[PBEsol on rescaled r²SCAN geometries] Mo [Im-3m], W-N pair (W on Mo's site and interstitial N), 108-site supercell, 3.55 Å apart, sharing 2 host neighbours, N beside 6 Mo (remark: not checked against measurements): binding energy (positive if they attract) = -0.010 eV
[PBEsol on rescaled r²SCAN geometries] Ru [#194], F-S pair, with F off-centre on a vacant Ru site and S on the Ru site,, 96-site supercell, 4.09 Å apart, on lattice sites 4.27 Å apart, sharing no host neighbours, F beside 3 Ru (remark: the same calculation in r2SCAN missed its lab check on indium's pairs in Cu and Ag; may include binding to the vacancy beside F; the interaction reaches far, so further shells and periodic images may matter): binding energy (positive if they attract) = 0.038 eV